DFT results

Calculations on tetragonal PbZrO$_3$ (P4mm, tetragonal) (biaxial ε$_∥$ = -1%, (001) plane) with PW91 yield an electron effective mass of 0.33 m₀.

With DFT (PBE), we obtain for SrGeMoO6 (P312) a formation energy per atom of -2.13 eV per atom.

With DFT (PBEsol), we obtain for SiP2O7 (P63/m) (started as P63) a structural energy difference relative to the P63/m form of 0.02 meV atom⁻¹.

With MACE-MPA-0 (machine-learned potential), we obtain for HgZn2Se3 (Immm) a bulk modulus K of 60 GPa.

Calculations on BaSc2TiO6 (R32) with PBE+U+D3(BJ)-ATM yield a calculated minimum vertical band gap of 2.387 eV.

Calculations on cubic MnPd$_2$Li (Fm$\bar{3}$m, cubic) with MS2 (remark: doubtful: it includes the strain energy of another functional's geometry) yield a formation energy per atom of -0.39 eV per atom.

Experiment gives unstrained SrTiO3 (Pm-3m) a smallest direct gap of 3.74 eV (photoelectrolysis quantum efficiency). Calculations on SrTiO3 (Amm2) (+2% biaxial strain in the (010) plane) with HSEsol yield a calculated minimum vertical band gap of 4.076 eV.

With DFT (PBEsol), we obtain for rhombohedral AuGaSSe (R3m, rhombohedral) a density of states N(E) averaged over approximately E$_F$ ± 0.2 eV of 0.419 states/eV per atom and a mean Fermi velocity ⟨v$_F$⟩ of 6.192 10⁵ m/s.